Simulation summary

When gaseous SiCpMe2 (name: (cyclopentadienyl)dimethylsilicon) is calculated with binary-encounter-Bethe (BEB) theory on Hartree-Fock orbitals with an ωB97M-V threshold (remark: not checked against measurements), the total electron-impact ionization cross section at the peak is 20.3 Å² and the electron energy E_max at peak ionization cross section is 70 eV.
When the gas-phase DI process e⁻ + SnH(NH2)3 → 2e⁻ + SnH(NH2)2⁺ + NH2 is calculated with r²SCAN-D4//ωB97X-D3(BJ) (remark: not checked against measurements), the 0 K thermochemical threshold energy is 9.62 eV.
We ran HSE06 ΔSCF on r²SCAN+rVV10 geometries on a Cl atom (bonded to Zr) of intact adsorbed ZrCl4 on bare α-Al2O3(0001) (coverage 0.73 per nm²) (remark: not checked against measurements) and found that its chemical shift ΔEb of the chlorine 2p3/2 binding energy relative to chlorine bonded to zirconium in ZrCl4 vapour is -2.72 eV.
When the reaction Hf(NO3)4 → HfN3O9* + NO3* (in which further bonds part too) on bare TiN(100) (1.16 nm² cell, gas at 10 Pa) is calculated with transition-state theory on rev-vdW-DF2//r²SCAN+rVV10 (remark: this method missed its lab check on sticking probabilities; a lower, reacted state exists; an upper limit; no saddle was found), the log10 of the reactive uptake coefficient at 250 °C is 0.0.
When an In atom (with a share of the trapped electrons; neighbours O at 2.11, 2.14, 2.16 and 2.19 Å; nearest metal In at 2.85 Å; 4.11 Å from the defect) at interstitial H (charge -1; as a hydroxyl; nearest metals Ga at 2.2 Å, In at 2.6 Å, In at 2.6 Å, Zn at 2.9 Å and In at 3.4 Å) in a-InGaZnO4 (cooling rate 270 K/ps) is calculated with r²SCAN (remark: such values missed their lab check, which had only other elements; a learned potential made the glass; it may ionize in a larger cell; metals trap two of the electrons, and in HSE06 such forms are almost never as stable as charge +1), the C_Q(¹¹⁵In) is 182 MHz and the ηQ is 0.25.
When an O atom (bonded to 2 In, 1 Ga and 1 Zn; 2.25 Å from the defect) at interstitial H (charge +1; as a hydroxyl; nearest metals Ga at 2.3 Å, Zn at 2.4 Å, Zn at 2.5 Å, Zn at 2.6 Å and In at 3.1 Å) in amorphous indium gallium zinc oxide with an atomic ratio of In:Ga:Zn = 1:1:2 is calculated with LAK on r²SCAN geometries (remark: such values missed their lab check; a learned potential made the glass), the NQCC C_Q for ¹⁷O is 2.80 MHz.
We ran DD-PBE0 on HSE06 geometries on a single vacancy paired with interstitial fluorine in Si (charge -1, spin 1, about C3v symmetry, nucleus: Si with 4 Si at 2.35 to 2.36 Å, 3.89 Å from the atom with the most spin, mean of 3 alike) (remark: the isotropic part lacks core polarization) and found that its isotropic hyperfine constant a(²⁹Si) is -11.9 MHz and its ²⁹Si anisotropic hyperfine parameter b (with A∥ = a + 2b) is -1.55 MHz.
When the gas-phase dissociative ionization e⁻ + SO(OH) → S(OH) + O⁺ + 2 e⁻ is calculated with r²SCAN-D4//ωB97X-D3(BJ) (remark: not checked against measurements), the 0 K thermochemical threshold energy is 18.84 eV.
When the reaction cyclo[C(C)CCHCHCH]* → CCHCHCHCC* on Ir(111) is calculated with RPBE//rev-vdW-DF2, the activation energy from the adsorbed reactant is 0.80 eV.
We ran transition-state theory on r²SCAN+rVV10 on the reaction [C4H9S]* + Hf(NMe2)4 → NMe2* + [C4H9S]Hf(NMe2)3 (Hf(NMe2)4 = tetrakis(dimethylamido)hafnium) at a full inhibitor layer of butanethiol (bound by BuSH → C4H9S* + ½ H2; 5.6 per nm²) on clean Cu(110) surface (at a gas pressure of 10 Pa, in a 1.08 nm² simulation cell) (remark: not checked against measurements; a structure isn't fully relaxed; a surface atom is drawn up, over an unknown barrier; an inhibitor lifts off the surface, over an unknown barrier; from a constrained structure, not a true saddle; includes a rearrangement of the surface; the final products' energy is unknown; the top may be a constrained point on the way into the layer; with estimated vibrations) and found that its log₁₀ of the net reaction rate per surface site (s⁻¹) at 150 °C, side reactions ignored is -31.4, its log₁₀ of the net reaction rate per surface site (s⁻¹) at 250 °C, side reactions ignored is -26.4 and its log₁₀ of the net reaction rate per surface site (s⁻¹) at 350 °C, side reactions ignored is -23.0.
When the gas-phase reaction TiCl4 + H2O → TiCl3(OH) + HCl is calculated with ωB97M-V//PBE0-D3(BJ) (remark: not checked against measurements; the barrier from the reactants' complex may be much higher), the enthalpy of activation at 298 K (one step, relative to separated reactants) is 40.9 kJ/mol, the Δ‡G (one step, 298 K, 1 bar, from separated reactants) is 79 kJ/mol, the Δ‡G (one step, 500 K, 1 bar, from separated reactants) is 106 kJ/mol and the Δ‡G (one step, 700 K, 1 bar, from separated reactants) is 133 kJ/mol.
We ran PBEsol on TiO2 (anatase, 8 f.u. cell, 4 Ce in place of Ti) (single quasi-random supercell, zero stress) (remark: the same calculation in r2SCAN+rVV10 missed its lab check; the rutile cell is partly reconstructed; the anatase cell is probably only metastable; the anatase cell is partly reconstructed; these methods wrongly put other TiO2 phases below rutile) and found that its relative phase energy E − E(rutile) is 17.3 meV per formula unit.
When a B atom (in BF2; bonded to 2 F, and to O of the surface) of reacted BF3 (split into BF2 (on O) and F (on Si)) on dehydrated amorphous SiO2 with strained, exposed Si sites and 1.4 free OH/nm² (θ = 0.69 nm⁻²) is calculated with PBEsol ΔSCF on r²SCAN+rVV10 geometries (remark: its lab check passed, but had no case like this; one small patch, and a learned potential made the glass; the surface is metastable, as it has a lower form; other products may be lower), the B 1s core ionization energy (relative to the vacuum level of the surface with no adsorbate, calibrated using one experimental peak) is 200.77 eV.
We ran r²SCAN + transition-state theory on missing oxygen atom in the amorphous Ga2O3 network (model 4 (180 atoms/cell)) (remark: a learned potential made the glass; not checked against measurements; corrected for the glass's own relaxation; a lower path may be missing) and found that its diffusion activation energy of the defect (charge state +2, 100–400 °C) is 1.52 eV and its log10 of the diffusion prefactor in cm²/s (charge +2, 100 to 400 °C) is -2.1.
When the gas-phase ion-pair formation e⁻ + Mo(NtBu)2Me → Mo(NtBu)2⁺ + CH3⁻ + e⁻ is calculated with r²SCAN-D4//ωB97X-D3(BJ) (remark: not checked against measurements), the 0 K thermochemical threshold energy is 9.07 eV.
We ran PBEsol (partly with r²SCAN force constants) + T-matrix and Boltzmann transport on substitutional tin on the carbon site in 4H-SiC (4H phase, 1×10²⁰ cm⁻³ neutral defects on C h sites) (remark: the same calculation in r2SCAN missed its lab check; from a small supercell, whose images affect the defect strongly) and found that its average inverse relaxation time for phonon-defect scattering at 2 THz (mass term only) is 1.6 ns⁻¹, its average inverse relaxation time for phonon-defect scattering at 3 THz (mass term only) is 13 ns⁻¹, its average inverse relaxation time for phonon-defect scattering at 4 THz (mass term only) is 110 ns⁻¹, its average inverse relaxation time for phonon-defect scattering at 6 THz (mass term only) is 220 ns⁻¹, its average inverse relaxation time for phonon-defect scattering at 8 THz (mass term only) is 70 ns⁻¹ and its average inverse relaxation time for phonon-defect scattering at 12 THz (mass term only) is 83 ns⁻¹.